Task: estimate the PBEsol on HSE06+D3(BJ) geometries result for an O dangling bond (backed by two Al) (charge 0; spin moment 1 μB; 1.7 Å into the amorphous Al2O3 from the interface; nearest its centre are O at 0.0 Å, Al at 1.8 Å and Al at 1.9 Å) in a stack of a-Al2O3 on monolayer MoS2 (remark: atoms' shifts narrowly missed their lab check; one small model of the interface).
Answer: defect-induced initial-state O 1s core-level shift for one atom 3.0 Å from the defect center -0.24 eV, defect-induced initial-state O 1s core-level shift for one atom 3.1 Å from the defect center -0.16 eV, defect-induced initial-state S 2p core-level shift for one atom 3.3 Å from the defect center -0.10 eV, defect-induced initial-state O 1s core-level shift for one atom 3.3 Å from the defect center -0.08 eV, defect-induced initial-state O 1s core-level shift for one atom 3.5 Å from the defect center -0.07 eV and initial-state contribution to the defect-induced Al 2p binding-energy shift ΔEB, averaged over 2 atoms at a distance of 3.6 Å from the defect center -0.10 eV

Task: estimate the binary-encounter-Bethe (BEB) theory on Hartree-Fock orbitals with an ωB97M-V threshold result for gaseous Br2 (name: bromine) (remark: this method missed its lab check).
Answer: peak value of the total electron ionisation cross-section Q_ion 8.06 Å²

Q: What does DD-PBE0 on HSE06 geometries give for a Sr-on-Zr substitution adjacent to the O vacancy in monoclinic zirconia (charge -1, spin 1/2, on the O site with 3 Zr at a mean 2.09 Å, about C1 symmetry, nucleus: Zr with 7 O at 2.04 to 2.29 Å, 3.53 Å from the atom with the most spin) (remark: hardly checked against measurements for such a metal; the orbital term is left out, and may be large; the isotropic part lacks core polarization)?
A: The Zr-91 spin-dipolar hyperfine constant A_dip (A∥ = A_iso + 2A_dip) is -0.70 MHz.

Task: estimate the RPBE ΔSCF on r2SCAN+rVV10 geometries result for a Mo atom (bonded to 5 Cl, and to 3 Rh of the surface) of intact adsorbed MoCl5 on bare Rh(111) (coverage 1.01 per nm²) (remark: not checked against measurements; includes a rearrangement of the slab; about the mean of a spin-split line; less sure for a transition metal in a compound).
Answer: Mo 3d5/2 core-level shift vs. Mo bonded to 6 C in gaseous molybdenum hexacarbonyl (adsorbate-free surface work function added) -1.14 eV

Q: What does transition-state theory with Eckart tunneling on PBE0-D3(BJ)//ωB97X-D3(BJ) give for gas-phase ligand exchange between ZrCl4 and SiF4 to form ZrCl3F and SiClF3 (remark: not checked against measurements; part of the path wasn't followed, so the barrier may be higher)?
A: The base-10 logarithm of the limiting high-pressure rate constant k∞ in cm³ molecule⁻¹ s⁻¹ at 100 °C is -23.8, the base-10 logarithm of the limiting high-pressure rate constant k∞ in cm³ molecule⁻¹ s⁻¹ at 200 °C is -21.7, the base-10 logarithm of the limiting high-pressure rate constant k∞ in cm³ molecule⁻¹ s⁻¹ at 300 °C is -20.3 and the base-10 logarithm of the limiting high-pressure rate constant k∞ in cm³ molecule⁻¹ s⁻¹ at 400 °C is -19.3.

Task: estimate the rev-vdW-DF2//r2SCAN+rVV10 result for the etch step (*N)(*O)2Si(NH2) + HF(g) + NH3(g) → (*O)2SiF(NH2) + *NH + NH3(g) (HF breaking the Si-N back bond, with NH3 as the proton's relay) on amorphous Si2N2O surface bearing 1.7 NH2 groups, 3.4 OH groups and 3.4 NH groups per square nanometer (at the Si atom initially bonded to two O (1.63, 1.64 Å) and two N (1.71, 1.72 Å), 1.72 Å bond cleaved, 1.18 nm² surface cell) (remark: not checked against measurements; its edge-sharing tetrahedra may be unusually reactive; one patch of a glass that a learned potential made; one site of one small amorphous model; the surface is metastable, as it has a lower form).
Answer: reaction energy ΔEr (free reactants → free products) -0.45 eV, reaction energy from separated reactants to adsorbed products -1.20 eV and energy required to desorb the volatile reaction product 0.74 eV

Q: What does r2SCAN+rVV10 give for octafluorocyclobutane adsorbed on bare Pd(111) (non-dissociative adsorption, θ = 0.95 nm⁻²)?
A: The shortest nonbonded distance from F of the adsorbed species to Pd of the substrate surface is 2.99 Å.

Task: estimate the r2SCAN with HSE06 band edges result for vanadium (V, which isn't a vacancy) on Mg's site in rutile MgF2 in P42/mnm (in the growth that favours it most, with chemical potentials relative to the elements of 0 eV for V and -2.34 eV for Mg) (remark: not checked against measurements).
Answer: energy of formation for net charge +1 with the electron chemical potential at the VBM -5.01 eV, energy of formation for net charge 0 with the electron chemical potential at the VBM -0.05 eV and formation energy with the Fermi level at midgap -0.28 eV

Task: estimate the RPBE on r2SCAN geometries result for Na_i migration in TaC (tantalum carbide) in Fm-3m (remark: not checked against measurements).
Answer: activation energy for migration in three dimensions 0.84 eV and formation energy of the highest transition state for Na migration, referenced to bulk Na 12.06 eV

Task: estimate the r2SCAN meta-GGA result for an O atom (bonded to 1 Ga and 3 Zn; 2.49 Å from the defect) at interstitial H (charge -1; as H on metal; nearest metals Zn at 1.6 Å, Zn at 1.7 Å, Zn at 2.7 Å, Zn at 2.9 Å and Zn at 3.0 Å) in amorphous Ga-Zn-O with Ga:Zn = 1:5 (remark: such values missed their lab check; a learned potential made the glass; usually not the lowest form at this charge; includes a lasting rearrangement of the glass).
Answer: ¹⁷O quadrupolar coupling constant C_Q -2.88 MHz and quadrupolar asymmetry 0.86

Task: estimate the rev-vdW-DF2 result for a bilayer of α-In2Se3-type In2S3 (fourfold side up) on α-In2Se3-type In2S3 (fourfold side down) in AbBcA AcBbA stacking (P = 8 GPa along the layer normal, ABC notation starting at the bottom, uppercase for anion sites) (remark: not checked against measurements; a layer's own planes slip at some shifts, so it may keep its form only by symmetry).
Answer: energy (enthalpy) relative to AbBcA BaCcB stacking 607.65 meV per unit cell and d_int (distance between the layers' facing atomic planes) 3.045 Å

Task: estimate the r2SCAN meta-GGA result for interstitial O near the a-Al2O3/a-InGa3Zn2O8 interface (depth 3.6 Å in amorphous Al2O3 measured from interface 1, bonds to 1 Al and 1 O in the +1 charge state and to 4 Al in the -2 state, Fermi energy at the VBM of a-InGa3Zn2O8, referenced to molecular O2) (remark: one site in one model; not checked against measurements).
Answer: ΔHf (q = +1) 0.95 eV, ΔHf (q = 0) 1.04 eV, ΔHf (q = -1) 2.16 eV and ΔHf (q = -2) 3.59 eV